crystal; space group; functional; volume [Å^3/atom]
CaNb2Ir2; I4/mmm; optB88-vdW; 20.9